First-principles data

Nb10C7 (space group C2/m), neutral C vacancy, site 4g at 0 0.4 0, C-rich; r²SCAN; defect formation energy 1.54 eV
monoclinic HfO2 (space group P21/c), W on Hf's site next to a vacancy of Hf; HSE06 (remark: the host may rearrange around W_Hf–v_Hf(+1); W_Hf–v_Hf can rearrange into a lower defect); transition level above valence band (+1/-2) 1.55 eV; transition level below conduction band (+1/-2) 4.14 eV
InNi2Zr2Sb (space group I-42d), (112) surface plane, terminated by InSb over 2 Ni, from the bulk band edges; HSE06; ionization energy 4.78 eV
ZnAg2I4 (space group Pmn2_1), (110) surface plane, terminated by I over AgI, from the bulk band edges; HSE06; ionization energy 6.56 eV
zinc-blende GaAs (space group F-43m), N on As's site next to Si on Ga's site; HSE06; metastable transition level above valence band (+1/0) 1.27 eV; metastable transition level below conduction band (+1/0) 0.08 eV; metastable transition level above valence band (0/-1) 1.09 eV; metastable transition level below conduction band (0/-1) 0.25 eV
CaGe (space group Cmcm), (110) surface, ending in Ca over Ge; r²SCAN; tensile surface stress averaged over directions 0.6 N/m
LiCoF4 (space group P21/c), (001) surface, ending in F over F and LiCo, from the bulk band edges; r2SCAN+U; ionization energy 9.30 eV
MgxCu1−xO (x = 0.938) (space group Fm-3m), random alloy; r²SCAN; energy of formation -2.82 eV/atom